DFT results

## full-Heusler CrCo2Al
optB88-vdW results
DOS near EF (about ±0.2 eV): 1.024 states/eV per atom
average Fermi velocity: 1.218 10⁵ m/s
near-EF spin polarization: 99.27 %
maximum site-projected spin moment: 1.527 μ_B

## Ir4Ni (R-3m, #166), -2% (0001) biaxial strain
r2SCAN results
DOS near EF (about ±0.2 eV): 1.087 states/eV per atom
E_strained − E_unstrained: 27.71 meV atom⁻¹
avg. in-plane stress (+ = tension): -17.12 GPa